## NiAs-type TiS(11-20) slab, d_slab = 8.0 Å
DFT (PBEsol) results
surface energy: 1.5 J/m2

## Hf1 In1 Ir2(100) slab (I4/mmm, No. 139), d_slab = 8.6 Å
DFT (PBEsol) results
surface energy: 2.2 J/m2

## Ge1 Pt2 Sr1 Zn1(100) slab (I-4m2, No. 119), d_slab = 6.5 Å
DFT (PBEsol) results
surface energy: 1.0 J/m2

## LuCo2Ge2 (I4/mmm), (100) surface, 7.7 Å film
vdW-DF-cx results
remark: doubtful: it includes the strain energy of another functional's geometry
surface energy: 2.2 J/m2

## Ir4 Sn6 Zr1(001) slab (I-42m, No. 121), d_slab = 14.4 Å
DFT-LDA results
remark: doubtful: it includes the strain energy of another functional's geometry
surface energy: 1.4 J/m2

## ZnGaAsS (R3m), (11-20) surface, 17.6 Å film
r2SCAN+D3(BJ) results
surface energy: 0.8 J/m2

## Rh1 Sr2(111) slab (Fm-3m, No. 225), d_slab = 8.3 Å
r2SCAN+D3(BJ) results
surface energy: 0.6 J/m2

## As1 Bi3 S3(010) slab (P21/m, No. 11), d_slab = 4.1 Å
r2SCAN meta-GGA results
surface energy: 0.2 J/m2